trigonal InGa3P3As [P3m1, no. 156]
functional: hybrid DFT (HSE06)
formation energy per atom: -0.42 eV per atom

tetragonal Ca2MnSeO6 [I4/m, no. 87]
functional: DFT (PBEsol)
remark: not the ground state
formation energy per atom: -1.98 eV per atom

orthorhombic Be2CdSSe2 [Cmc2_1, no. 36]
functional: r2SCAN+rVV10
remark: doubtful: it includes the strain energy of another functional's geometry
formation energy per atom: -0.92 eV per atom

BiRhI6 [C2]
functional: rVV10
formation energy per atom: -0.71 eV per atom

Sb3GaN2As2 [Amm2]
functional: hybrid DFT (HSE06)
formation energy per atom: 0.46 eV per atom

LaGaOS2 [Pbcm]
functional: BEEF-vdW
formation energy per atom: -1.98 eV per atom

triclinic Pd7PtIn4 [P-1, no. 2]
functional: SevenNet-0 (machine-learned potential)
formation energy per atom: -0.50 eV per atom

orthorhombic GaSeS [Pmna, no. 53]
functional: DFT (LDA)
remark: doubtful: it includes the strain energy of another functional's geometry
formation energy per atom: -0.48 eV per atom

orthorhombic HgZnSe2 [Pna2_1, no. 33]
functional: vdW-DF3-opt1
formation energy per atom: -0.39 eV per atom

hexagonal BaF2 [P-62m, no. 189]
functional: optB88-vdW
formation energy per atom: -4.29 eV per atom
experimental value: BaF2 (fluorite type, Fm-3m): formation enthalpy -287 kcal/mol, or -4.149 eV/atom (298 K)

rhombohedral CaAsS3 [R-3, no. 148]
functional: PET-OMAD-S+D3(BJ) (machine-learned potential)
formation energy per atom: -0.94 eV per atom

trigonal SrMg2AsP [P3m1, no. 156], 3/3 superlattice
functional: PBEsol+D3
formation energy per atom: -1.03 eV per atom

hexagonal YCuSi [P-6m2, no. 187]
functional: AM05
formation energy per atom: -0.69 eV per atom

Ag7AuSn2Sb2 [Fmm2]
functional: TPSS
remark: doubtful: it includes the strain energy of another functional's geometry
formation energy per atom: 0.00 eV per atom

rhombohedral CaSrICl3 [R3m, no. 160]
functional: revTPSS
remark: doubtful: it relaxed to a cell whose proportions differ from the given one's by over 8%
formation energy per atom: -2.31 eV per atom

rhombohedral In2Ga5As7 [R3m, no. 160]
functional: DFT (LDA)
remark: doubtful: it includes the strain energy of another functional's geometry
formation energy per atom: -0.27 eV per atom

orthorhombic MgY3N [Pmmm, no. 47]
functional: optPBE-vdW
formation energy per atom: -0.75 eV per atom

monoclinic ScInY2N4 [C2/m, no. 12]
functional: DFT (r2SCAN)
formation energy per atom: -1.48 eV per atom

trigonal Cd4HgZnTe6 [P3m1, no. 156]
functional: r2SCAN+SOC
formation energy per atom: -0.48 eV per atom

tetragonal CaIrAl3 [I4mm, no. 107]
functional: hybrid DFT (HSE06)
remark: doubtful: it includes the strain energy of another functional's geometry
formation energy per atom: -0.58 eV per atom

triclinic AgCuIn2Se3S [P1, no. 1]
functional: MACE-MPA-0 (machine-learned potential)
formation energy per atom: -0.44 eV per atom

monoclinic Sr5SeS3Te [Cm, no. 8]
functional: rev-vdW-DF2
remark: doubtful: it includes the strain energy of another functional's geometry
formation energy per atom: -2.13 eV per atom

cubic Mg4TeSe3 [P-43m, no. 215]
functional: DFT (PBEsol)
formation energy per atom: -1.10 eV per atom

hexagonal PdInSn [P6_3mc, no. 186]
functional: hybrid DFT (HSE06)
remark: doubtful: it includes the strain energy of another functional's geometry
formation energy per atom: -0.40 eV per atom

trigonal Mn5Hg3S8 [P3m1, no. 156]
functional: TPSS
remark: not the ground state; doubtful: it includes the strain energy of another functional's geometry
formation energy per atom: -0.35 eV per atom

ZnInGaSe4 [I-4]
functional: N12
formation energy per atom: -0.57 eV per atom

trigonal Pd2Ga2Al [P-3m1, no. 164]
functional: DFT (r2SCAN)
formation energy per atom: -0.64 eV per atom

orthorhombic TaMoRuPt [Pmmm, no. 47]
functional: DFT (r2SCAN)
formation energy per atom: -0.38 eV per atom

Zn4VPN6 [Cm]
functional: DFT (PBEsol)
formation energy per atom: -0.49 eV per atom

orthorhombic MgCaO2 [Pmmn, no. 59]
functional: DFT (PBEsol)
formation energy per atom: -2.86 eV per atom

cubic NiCuTe [F-43m, no. 216]
functional: hybrid DFT (HSE06)
remark: doubtful: it includes the strain energy of another functional's geometry
formation energy per atom: -0.18 eV per atom

HfCo4Pt [F-43m]
functional: hybrid DFT (HSE06)
formation energy per atom: -0.47 eV per atom